Computed values

MoPt2-type CrNi2
functional: GGA-PBEsol
formation energy from the elements: 0.0 eV atom⁻¹

tetragonal TaCuSi2 in No. 129
functional: BLYP
electronic DOS in a window of about ±0.2 eV centered on the Fermi energy: 0.183 states/eV per atom